Calculated properties

[HSE06@PBE] ordered Cd0.5Zn0.5Te (R3m): theoretical E_gap = 1.3 eV